Calculated properties

Formula; Symmetry; Case; Functional; Remark; Formation energy E_f [eV]
Mg12RhIn3; P4/mmm; neutral H interstitial, 32-atom cell, from the pure elements; DFT-PBEsol; -; -0.07
Ca4Cu3Zn; Pmm2; neutral V_Zn, supercell size: 32 atoms, reference: pure elements; hybrid DFT (HSE06); doubtful: it includes the strain energy of another functional's geometry; 0.72
ZrPt6Ag; P4/mmm; neutral Pt vacancy (next to 2 Ag, 8 Pt and 2 Zr), 32-atom cell, from the pure elements; DFT (r2SCAN); -; 1.56
Ti2MnIr2CoAl2; P-4m2; neutral V_Ti, supercell size: 32 atoms, reference: pure elements; DFT-PBEsol; -; 4.10
CdZn2STe2; P3m1; neutral Zn vacancy (next to 4 Te), 24-atom cell, from the pure elements; BLYP+D3(BJ); doubtful: it includes the strain energy of another functional's geometry; 1.92
Mg5Pt6Ni; Immm; neutral Ni_Mg (site 1 of 3), supercell size: 36 atoms, reference: pure elements; DFT (r2SCAN); doubtful: the cells may be in different spin or electronic states, so their differences needn't come from the stated change; 1.42
TaWMo14; P4/mmm; neutral Ta_Mo (site 5 of 5), supercell size: 32 atoms, reference: pure elements; PET-MAD-S 1.6 (machine-learned potential); -; -0.31
FeRh4Co; Pmmm; neutral Co-on-Fe antisite, 48-atom cell, from the pure elements; DFT (r2SCAN); -; 0.42
TaW4MoN6; P3m1; neutral V_W (site 4 of 4), supercell size: 48 atoms, reference: pure elements; vdW-DF2; doubtful: it includes the strain energy of another functional's geometry; -0.19
MnTi3C2As2; P3m1; neutral Mn-on-As antisite (next to 6 Ti), 32-atom cell, from the pure elements; hybrid DFT (HSE06); doubtful: it includes the strain energy of another functional's geometry; 2.87
Na2HgBr4; Cmmm; neutral Hg_i, supercell size: 28 atoms, reference: pure elements; PBEsol+D3(BJ); doubtful: it includes the strain energy of another functional's geometry; 0.40
BaCa3Al8; R3m; neutral Ba_Ca (next to 12 Al, 3 Ba and 1 Ca), supercell size: 48 atoms, reference: pure elements; DFT-PBEsol; -; 0.22
NiAgCu2; I4/mmm; neutral H_i, supercell size: 32 atoms, reference: pure elements; DFT (r2SCAN); -; 0.22
Ga3PAs2; Pm; neutral As vacancy (site 4 of 4), 24-atom cell, from the pure elements; DFT-PBEsol; -; 2.91
Mg4Rh2Ag3; P-3m1; neutral Mg-on-Rh antisite, 36-atom cell, from the pure elements; PET-OMAD-S (machine-learned potential); -; 0.89
Ga2Al4N5As; Cm; neutral V_N (site 3 of 5), supercell size: 24 atoms, reference: pure elements; hybrid DFT (HSE06); doubtful: it includes the strain energy of another functional's geometry; 2.60